Computed values

Calculations on ordered Cd0.5Zn0.5Se (P-4m2) (under biaxial strain of +1% in the (001) plane) with DFT-LDA yield an elastic strain energy of 0.951 meV/atom and a mean in-plane stress (negative in compression) of 0.621 GPa.
Calculations on ordered In0.5Ga0.5S0.5Se0.5 (P3m1) (under biaxial strain of +1.5% in the (0001) plane) with rev-vdW-DF2 yield an elastic strain energy of 2.600 meV/atom and a mean in-plane stress (negative in compression) of 1.173 GPa.